First-principles data

Formula & System & Theory & Closest approach of the molecule's N to any surface Co atom [Å] & Closest approach of the molecule's Mo to any surface Co atom [Å] & Largest relative Mo–N bond length change (elongation) in the adsorbed molecule [%] & Adsorbate net charge from Bader analysis [e] \\
\hline
clean Co(0001) & bis(tert-butylimido)bis(dimethylamido)molybdenum adsorbed, 1.47 nm² of surface per supercell & r2SCAN+rVV10 & 1.96 & 2.75 & 5 & -0.30 \\